Simulation summary

| formula | symmetry | case | theory | result |
|---|---|---|---|---|
| monoclinic Cd3Hg3Se2S4 | Cm | - | PBEsol | Debye temperature derived from elastic moduli 174.6 K |
| trigonal GaAl5N5P | P3m1 | biaxially strained by +2% in the (0001) plane | HSE12 | theoretical energy gap 0.00 eV |